NaLiTe in P4/nmm, no. 129 by LDA -> lowest zone-center optical phonon frequency (negative if imaginary) 70.83 cm-1
ZnNi<sub>2</sub>Sb in Fm-3m, no. 225 by r²SCAN -> lowest zone-center optical phonon frequency (negative if imaginary) 117.7 cm-1